First-principles data

Task: estimate the r2SCAN+rVV10 result for the (010) surface of SbTe2Y3 [Immm].
Answer: work function 3.13 eV

Q: What does r²SCAN give for the (0001) surface of IrSb3Zr5 [P63/mcm]?
A: The work function is 3.35 eV.

Task: estimate the r2SCAN+rVV10 result for the (001) surface of Bi3In4 [Cmcm].
Answer: work function 4.28 eV

Task: estimate the r²SCAN result for the (11-20) surface of AlGa2MnNi4 [R-3m].
Answer: work function 4.76 eV

Task: estimate the r²SCAN result for the (21-30) surface of InN3Y4 [P63/mmc].
Answer: work function 2.50 eV

Task: estimate the r²SCAN result for the (151) surface of Ta2W2B [Cmcm].
Answer: work function 4.28 eV

Task: estimate the r²SCAN result for the (130) surface of RuSe2Y3 [Immm].
Answer: work function 3.11 eV

Q: What does r²SCAN give for the (210) surface of L21 Co2FeGa?
A: The work function is 4.33 eV.

Task: estimate the r²SCAN result for the (110) surface of HfZrCu [P4/nmm].
Answer: work function 3.90 eV

Q: What does r²SCAN give for the (102) surface of O2PbTh2 [I4/mmm]?
A: The work function is 2.92 eV.

Q: What does LDA give for the (105) surface of As3SbSn2 [Immm]?
A: The work function is 4.61 eV.

Q: What does r²SCAN give for the (01-12) surface of Ni2O3 [R-3c]?
A: The work function is 5.58 eV.

Q: What does r²SCAN give for the (210) surface of NaCl-type AsSn?
A: The work function is 4.48 eV.

Task: estimate the r²SCAN result for the (011) surface of B2Dy3Er3Pb2 [Pmmm].
Answer: work function 3.28 eV

Task: estimate the r2SCAN+rVV10 result for the (001) surface of CY [C2/m].
Answer: work function 3.80 eV

Task: estimate the r²SCAN result for the (221) surface of In3Pd3Pt2 [Cmmm].
Answer: work function 4.70 eV

Q: What does r²SCAN give for the (010) surface of epsilon1-Cu3Ge [Pmmn]?
A: The work function is 4.83 eV.
As measured, Cu3Ge (ε1 (orthorhombic), Pmmn) has a work function of 4.47 eV (film, epitaxial on c-plane sapphire, twinned, average over surface, KPFM).

Q: What does PBEsol give for the (110) surface of B2NiReTa [Imm2] (no spin)?
A: The work function is 5.07 eV.

Task: estimate the r²SCAN result for the (031) surface of B4MgTi [Pmmm].
Answer: work function 4.05 eV

Q: What does r²SCAN give for the (01-15) surface of Al2GeMnNi4 [R-3m]?
A: The work function is 4.35 eV.

Q: What does r²SCAN give for the (100) surface of cubic ReO3 [Pm-3m]?
A: The work function is 5.91 eV.
Experimentally, ReO3 (Pm-3m) has a work function of 6.75 eV (film, polycrystalline).

Q: What does r2SCAN+D4 give for the (10-13) surface of C2Hf3 [P-3m1]?
A: The work function is 3.45 eV.

Q: What does r²SCAN give for the (02-21) surface of OsRe2Ti2W3 [R-3m]?
A: The work function is 4.04 eV.

Task: estimate the r²SCAN result for the (01-13) surface of N2Sc2SeZr [P-3m1].
Answer: work function 3.16 eV

Q: What does r²SCAN give for the (30-31) surface of Ag2BaMg3 [P6/mmm]?
A: The work function is 3.13 eV.

Q: What does r²SCAN give for the (010) surface of Ti3CN [C2/m]?
A: The work function is 3.37 eV.

Task: estimate the r²SCAN result for the (210) surface of GaNSc3 [Pm-3m].
Answer: work function 3.30 eV

Task: estimate the r²SCAN result for the (0001) surface of Hf2BAs [P63/mmc].
Answer: work function 5.44 eV

Task: estimate the r2SCAN+rVV10 result for the (01-13) surface of SnTe2 [P-3m1].
Answer: work function 5.00 eV

Task: estimate the r²SCAN result for the (101) surface of CoWZr [Imma].
Answer: work function 3.05 eV

Task: estimate the r²SCAN result for the (11-21) surface of BaPd5 [P6/mmm].
Answer: work function 3.92 eV

Task: estimate the r²SCAN result for the (100) surface of Ge2La5Pb2 [Cmce].
Answer: work function 4.26 eV